Computed values

PBEsol predicts that a nanosheet of SnSiCS (two monolayers in the same orientation, tin above tin) (remark: doubtful) has an electron affinity of 3.66 eV.